Computed values

Q: What does DFT (PBEsol) give for Se substituting for Bi in CsNaTlBi (R3m) (1 in 8)?
A: The ΔE_sub is -1.4 eV.